First-principles data

PBEsol predicts that orthorhombic Ge1 O4 V1 [Cmmm] (1/1 superlattice) has a formation energy from the elements of -2.1 eV atom⁻¹.
PET-OMat-S (machine-learned potential) predicts that rhombohedral C1 N1 Nb1 Zr1 [R3m] has a formation energy from the elements of -1.1 eV atom⁻¹.
PBE predicts that rock-salt ZrN (remark: doubtful) has a formation energy from the elements of -1.8 eV atom⁻¹. Experimentally, it has a formation enthalpy of -365.3 kJ/mol (fcc metal lattice, 298 K).
PET-OMat-S (machine-learned potential) predicts that monoclinic Nb1 Ni1 Si4 Zr2 [Pm] has a formation energy from the elements of -0.6 eV atom⁻¹.
PBEsol gives Ti2GaC MAX phase a formation energy from the elements of -0.8 eV atom⁻¹.
PBE predicts that triclinic As2 Co1 Cu1 P2 [P1] (4/4 superlattice) has a formation energy from the elements of -0.1 eV atom⁻¹.
r2SCAN predicts that Sn2Ge2SeSTe2 [Pm] (2 + 2 superlattice) (remark: doubtful: it includes the strain energy of another functional's geometry) has a formation energy from the elements of -0.2 eV atom⁻¹.
rSCAN predicts that cubic In1 Nb6 Pt1 [Pm-3] (1/1 superlattice) (remark: doubtful: it includes the strain energy of another functional's geometry) has a formation energy from the elements of -0.2 eV atom⁻¹.
PBE gives ZrWN2 [P-3m1] a formation energy from the elements of -0.8 eV atom⁻¹.
PBEsol+D3(BJ) gives Li2CuHgSb2 [P3m1] (2 + 2 superlattice) (remark: doubtful: it includes the strain energy of another functional's geometry) a formation energy from the elements of -0.3 eV atom⁻¹.
PBE gives cubic Mg1 Te1 [Fm-3m] a formation energy from the elements of -0.8 eV atom⁻¹. When Mg1 Te1 (phase not stated) is measured, the formation enthalpy is -50 kcal/mol, or -1.08 eV/atom (298 K).
PBEsol predicts that monoclinic ordered RhSi0.5Ge0.5 [P21/c] (2/2 superlattice) has a formation energy from the elements of -0.7 eV atom⁻¹.
r2SCAN predicts that monoclinic Al4 Cu1 Ni1 Rh1 Ru1 [Pm] (2/2 superlattice) has a formation energy from the elements of -0.7 eV atom⁻¹.
r2SCAN gives trigonal Co1 Ni1 Pd1 [P3m1] (remark: doubtful: it includes the strain energy of another functional's geometry) a formation energy from the elements of 0.1 eV atom⁻¹.
PBE predicts that orthorhombic As1 Ba1 Ni2 P1 [Cmme] (2/2 superlattice) has a formation energy from the elements of -0.7 eV atom⁻¹.
TPSS predicts that orthorhombic In1 N3 Sc2 [Immm] (remark: doubtful: it includes the strain energy of another functional's geometry) has a formation energy from the elements of -1.2 eV atom⁻¹.
SevenNet-l3i5+D3(BJ) (machine-learned potential) predicts that trigonal S3 Se1 Sn1 Zr1 [P3m1] has a formation energy from the elements of -1.0 eV atom⁻¹.
revTPSS predicts that tetragonal C1 Ge1 Pb4 Sn2 [P-4m2] (1/1 superlattice) has a formation energy from the elements of 0.7 eV atom⁻¹.
r2SCAN predicts that cubic Co1 Ru1 Si1 Zn1 [F-43m] (remark: doubtful: it includes the strain energy of another functional's geometry) has a formation energy from the elements of -0.3 eV atom⁻¹.
SCAN predicts that trigonal Br6 Mg1 Sn2 [P-31m] (remark: doubtful: it includes the strain energy of another functional's geometry) has a formation energy from the elements of -1.1 eV atom⁻¹.
LDA predicts that Ti2SiGe [Pmmm] has a formation energy from the elements of -0.5 eV atom⁻¹.
r2SCAN+rVV10 predicts that an atomically thin sheet of Ge2 Sb1 Sc1 Se5 (remark: doubtful: it includes the strain energy of another functional's geometry) has a formation energy from the elements of -0.6 eV atom⁻¹.
MACE-MPA-0 (machine-learned potential) predicts that orthorhombic C1 N1 Nb1 Ta1 [Pmm2] (1/1 superlattice) has a formation energy from the elements of -0.6 eV atom⁻¹.
r2SCAN+rVV10 gives monoclinic Ag1 Cu1 Ni2 Sn4 [P2/m] (remark: doubtful: it includes the strain energy of another functional's geometry) a formation energy from the elements of -0.1 eV atom⁻¹.
PBE predicts that monoclinic Pb1 S1 Sn1 Te1 [Pm] (3/3 superlattice) has a formation energy from the elements of -0.4 eV atom⁻¹.
RPBE predicts that trigonal Fe1 Ni1 Se1 Te1 [P3m1] (1/1 superlattice) (remark: doubtful: it includes the strain energy of another functional's geometry) has a formation energy from the elements of 0.0 eV atom⁻¹.
PBE+D3 predicts that monoclinic ordered Mg0.25Zn0.25Cd0.5Se [Pc] (2/2 superlattice) (remark: doubtful: it includes the strain energy of another functional's geometry) has a formation energy from the elements of -0.8 eV atom⁻¹.
PBEsol gives Cd2Hg2Zn2Se3S3 [Pc] (2 + 2 superlattice) a formation energy from the elements of -0.5 eV atom⁻¹.
LDA predicts that trigonal ordered Zn2PI0.5Br0.5 [P3m1] (2/2 superlattice) has a formation energy from the elements of -0.4 eV atom⁻¹.
MACE-MPA-0 (machine-learned potential) gives BaMg2Bi2 [P-3m1] a formation energy from the elements of -0.6 eV atom⁻¹.
PET-MAD-S 1.6 (machine-learned potential) gives cubic CsPbF3 [Pm-3m] a formation energy from the elements of -2.7 eV atom⁻¹.
MACE-MPA-0 (machine-learned potential) predicts that trigonal Lu1 O3 Y1 [P3m1] (1/1 superlattice) has a formation energy from the elements of -3.7 eV atom⁻¹.